Computed values

compound & space group & functional & remark & result \\
\hline
hexagonal AuLuS$_2$ & No. 194 & r2SCAN meta-GGA & - & κ$_{ph}$,a (300 K, r2SCAN BTE) 5.15 W/(m K); κ$_{ph}$(300 K) parallel to b from the Peierls–Boltzmann equation at the r²SCAN level 5.15 W/(m K); c-axis lattice thermal conductivity at room temperature from the Boltzmann transport equation with r2SCAN 8.65 W/(m K); phonon mean free path at 50% cumulative lattice thermal conductivity at room temperature (BTE, r2SCAN) 54.3 nm; r2SCAN-BTE orientationally averaged lattice thermal conductivity at room temperature in the isotopically pure limit 6.35 W/(m K); 4-phonon to total scattering rate ratio for heat-carrying modes (phonon BTE, r2SCAN, 300 K) 14.5 % \\
tetragonal GaCd$_2$CuSe$_4$ & No. 121 & r2SCAN meta-GGA & - & κ$_{ph}$,a (300 K, r2SCAN BTE) 3.81 W/(m K); κ$_{ph}$(300 K) parallel to b from the Peierls–Boltzmann equation at the r²SCAN level 3.81 W/(m K); c-axis lattice thermal conductivity at room temperature from the Boltzmann transport equation with r2SCAN 3.57 W/(m K); phonon mean free path at 50% cumulative lattice thermal conductivity at room temperature (BTE, r2SCAN) 115.6 nm; r2SCAN-BTE orientationally averaged lattice thermal conductivity at room temperature in the isotopically pure limit 3.76 W/(m K); 4-phonon to total scattering rate ratio for heat-carrying modes (phonon BTE, r2SCAN, 300 K) 17.7 % \\
stannite HgCu$_2$GeTe$_4$ & - & r2SCAN+rVV10 & without scattering by electrons & κ$_{ph}$,a (300 K, r2SCAN BTE) 2.90 W/(m K); κ$_{ph}$(300 K) parallel to b from the Peierls–Boltzmann equation at the r²SCAN level 2.90 W/(m K); c-axis lattice thermal conductivity at room temperature from the Boltzmann transport equation with r2SCAN 2.23 W/(m K); r2SCAN-BTE orientationally averaged lattice thermal conductivity at room temperature in the isotopically pure limit 2.70 W/(m K); phonon thermal conductivity κ$_{ph}$ in the direction where it is highest, from the Boltzmann equation with r2SCAN at room temperature 2.90 W/(m K) \\
Ga2SiTe & I-42d & r2SCAN+rVV10 & - & κ$_{ph}$,a (300 K, r2SCAN BTE) 12.77 W/(m K); κ$_{ph}$(300 K) parallel to b from the Peierls–Boltzmann equation at the r²SCAN level 12.77 W/(m K); c-axis lattice thermal conductivity at room temperature from the Boltzmann transport equation with r2SCAN 11.11 W/(m K); phonon mean free path at 50% cumulative lattice thermal conductivity at room temperature (BTE, r2SCAN) 164.7 nm; r2SCAN-BTE orientationally averaged lattice thermal conductivity at room temperature in the isotopically pure limit 12.61 W/(m K); 4-phonon to total scattering rate ratio for heat-carrying modes (phonon BTE, r2SCAN, 300 K) 10.2 % \\
rhombohedral Ga$_4$CdAs$_4$S & No. 160 & r2SCAN+rVV10 & - & κ$_{ph}$,a (300 K, r2SCAN BTE) 19.16 W/(m K); κ$_{ph}$(300 K) parallel to b from the Peierls–Boltzmann equation at the r²SCAN level 19.16 W/(m K); c-axis lattice thermal conductivity at room temperature from the Boltzmann transport equation with r2SCAN 9.19 W/(m K); phonon mean free path at 50% cumulative lattice thermal conductivity at room temperature (BTE, r2SCAN) 91.8 nm; r2SCAN-BTE orientationally averaged lattice thermal conductivity at room temperature in the isotopically pure limit 16.20 W/(m K); 4-phonon to total scattering rate ratio for heat-carrying modes (phonon BTE, r2SCAN, 300 K) 13.4 % \\
BiZnO3 & R3 & r2SCAN meta-GGA & - & κ$_{ph}$,a (300 K, r2SCAN BTE) 2.04 W/(m K); κ$_{ph}$(300 K) parallel to b from the Peierls–Boltzmann equation at the r²SCAN level 2.04 W/(m K); c-axis lattice thermal conductivity at room temperature from the Boltzmann transport equation with r2SCAN 1.90 W/(m K); phonon mean free path at 50% cumulative lattice thermal conductivity at room temperature (BTE, r2SCAN) 23.5 nm; r2SCAN-BTE orientationally averaged lattice thermal conductivity at room temperature in the isotopically pure limit 1.99 W/(m K); 4-phonon to total scattering rate ratio for heat-carrying modes (phonon BTE, r2SCAN, 300 K) 11.0 % \\
monoclinic Na$_3$SbO$_4$ & No. 13 & r2SCAN meta-GGA & - & κ$_{ph}$,a (300 K, r2SCAN BTE) 3.30 W/(m K); κ$_{ph}$(300 K) parallel to b from the Peierls–Boltzmann equation at the r²SCAN level 2.63 W/(m K); c-axis lattice thermal conductivity at room temperature from the Boltzmann transport equation with r2SCAN 4.07 W/(m K); phonon mean free path at 50% cumulative lattice thermal conductivity at room temperature (BTE, r2SCAN) 19.5 nm; r2SCAN-BTE orientationally averaged lattice thermal conductivity at room temperature in the isotopically pure limit 3.33 W/(m K); 4-phonon to total scattering rate ratio for heat-carrying modes (phonon BTE, r2SCAN, 300 K) 18.9 % \\
Y2BeO4 & Pnma & r2SCAN meta-GGA & - & κ$_{ph}$,a (300 K, r2SCAN BTE) 3.10 W/(m K); κ$_{ph}$(300 K) parallel to b from the Peierls–Boltzmann equation at the r²SCAN level 5.42 W/(m K); c-axis lattice thermal conductivity at room temperature from the Boltzmann transport equation with r2SCAN 3.94 W/(m K); phonon mean free path at 50% cumulative lattice thermal conductivity at room temperature (BTE, r2SCAN) 26.4 nm; r2SCAN-BTE orientationally averaged lattice thermal conductivity at room temperature in the isotopically pure limit 4.16 W/(m K); 4-phonon to total scattering rate ratio for heat-carrying modes (phonon BTE, r2SCAN, 300 K) 14.5 % \\
BaO$_{7}$Te$_{2}$Zn & Ama2 & r2SCAN meta-GGA & - & κ$_{ph}$,a (300 K, r2SCAN BTE) 4.56 W/(m K); κ$_{ph}$(300 K) parallel to b from the Peierls–Boltzmann equation at the r²SCAN level 1.73 W/(m K); c-axis lattice thermal conductivity at room temperature from the Boltzmann transport equation with r2SCAN 3.38 W/(m K); phonon mean free path at 50% cumulative lattice thermal conductivity at room temperature (BTE, r2SCAN) 27.2 nm; r2SCAN-BTE orientationally averaged lattice thermal conductivity at room temperature in the isotopically pure limit 3.24 W/(m K); 4-phonon to total scattering rate ratio for heat-carrying modes (phonon BTE, r2SCAN, 300 K) 9.3 % \\
hexagonal InCsO$_2$ & No. 194 & r2SCAN meta-GGA & - & κ$_{ph}$,a (300 K, r2SCAN BTE) 7.27 W/(m K); κ$_{ph}$(300 K) parallel to b from the Peierls–Boltzmann equation at the r²SCAN level 7.27 W/(m K); c-axis lattice thermal conductivity at room temperature from the Boltzmann transport equation with r2SCAN 5.10 W/(m K); phonon mean free path at 50% cumulative lattice thermal conductivity at room temperature (BTE, r2SCAN) 20.9 nm; r2SCAN-BTE orientationally averaged lattice thermal conductivity at room temperature in the isotopically pure limit 6.56 W/(m K); 4-phonon to total scattering rate ratio for heat-carrying modes (phonon BTE, r2SCAN, 300 K) 8.0 % \\
tetragonal Ga$_3$Cu$_3$SiSe$_8$ & No. 81 & r2SCAN meta-GGA & - & κ$_{ph}$,a (300 K, r2SCAN BTE) 5.59 W/(m K); κ$_{ph}$(300 K) parallel to b from the Peierls–Boltzmann equation at the r²SCAN level 5.59 W/(m K); c-axis lattice thermal conductivity at room temperature from the Boltzmann transport equation with r2SCAN 6.23 W/(m K); phonon mean free path at 50% cumulative lattice thermal conductivity at room temperature (BTE, r2SCAN) 188.8 nm; r2SCAN-BTE orientationally averaged lattice thermal conductivity at room temperature in the isotopically pure limit 5.86 W/(m K); 4-phonon to total scattering rate ratio for heat-carrying modes (phonon BTE, r2SCAN, 300 K) 10.0 % \\
tetragonal Na$_2$RbAsO$_4$ & No. 121 & r2SCAN meta-GGA & - & κ$_{ph}$,a (300 K, r2SCAN BTE) 2.52 W/(m K); κ$_{ph}$(300 K) parallel to b from the Peierls–Boltzmann equation at the r²SCAN level 2.52 W/(m K); c-axis lattice thermal conductivity at room temperature from the Boltzmann transport equation with r2SCAN 1.80 W/(m K); phonon mean free path at 50% cumulative lattice thermal conductivity at room temperature (BTE, r2SCAN) 12.6 nm; r2SCAN-BTE orientationally averaged lattice thermal conductivity at room temperature in the isotopically pure limit 2.28 W/(m K); 4-phonon to total scattering rate ratio for heat-carrying modes (phonon BTE, r2SCAN, 300 K) 14.6 % \\
tetragonal Sn$_2$ZnCdSb$_4$ & No. 82 & r2SCAN+rVV10 & without scattering by electrons & κ$_{ph}$,a (300 K, r2SCAN BTE) 7.42 W/(m K); κ$_{ph}$(300 K) parallel to b from the Peierls–Boltzmann equation at the r²SCAN level 7.42 W/(m K); c-axis lattice thermal conductivity at room temperature from the Boltzmann transport equation with r2SCAN 6.98 W/(m K); r2SCAN-BTE orientationally averaged lattice thermal conductivity at room temperature in the isotopically pure limit 7.36 W/(m K); phonon thermal conductivity κ$_{ph}$ in the direction where it is highest, from the Boltzmann equation with r2SCAN at room temperature 7.42 W/(m K) \\
FMoO$_{4}$Tb & P2$_{1}$/c & r2SCAN meta-GGA & - & κ$_{ph}$,a (300 K, r2SCAN BTE) 2.56 W/(m K); κ$_{ph}$(300 K) parallel to b from the Peierls–Boltzmann equation at the r²SCAN level 2.10 W/(m K); c-axis lattice thermal conductivity at room temperature from the Boltzmann transport equation with r2SCAN 2.88 W/(m K); phonon mean free path at 50% cumulative lattice thermal conductivity at room temperature (BTE, r2SCAN) 25.1 nm; r2SCAN-BTE orientationally averaged lattice thermal conductivity at room temperature in the isotopically pure limit 2.50 W/(m K); 4-phonon to total scattering rate ratio for heat-carrying modes (phonon BTE, r2SCAN, 300 K) 16.6 % \\
TaI2Cl2 & Immm & r2SCAN+rVV10 & - & κ$_{ph}$,a (300 K, r2SCAN BTE) 5.39 W/(m K); κ$_{ph}$(300 K) parallel to b from the Peierls–Boltzmann equation at the r²SCAN level 0.86 W/(m K); c-axis lattice thermal conductivity at room temperature from the Boltzmann transport equation with r2SCAN 0.84 W/(m K); phonon mean free path at 50% cumulative lattice thermal conductivity at room temperature (BTE, r2SCAN) 24.8 nm; r2SCAN-BTE orientationally averaged lattice thermal conductivity at room temperature in the isotopically pure limit 2.40 W/(m K); 4-phonon to total scattering rate ratio for heat-carrying modes (phonon BTE, r2SCAN, 300 K) 15.3 % \\
tetragonal BeGeAs$_2$ & No. 122 & r2SCAN meta-GGA & - & κ$_{ph}$,a (300 K, r2SCAN BTE) 46.43 W/(m K); κ$_{ph}$(300 K) parallel to b from the Peierls–Boltzmann equation at the r²SCAN level 46.43 W/(m K); c-axis lattice thermal conductivity at room temperature from the Boltzmann transport equation with r2SCAN 45.32 W/(m K); phonon mean free path at 50% cumulative lattice thermal conductivity at room temperature (BTE, r2SCAN) 336.3 nm; r2SCAN-BTE orientationally averaged lattice thermal conductivity at room temperature in the isotopically pure limit 48.79 W/(m K); 4-phonon to total scattering rate ratio for heat-carrying modes (phonon BTE, r2SCAN, 300 K) 6.1 % \\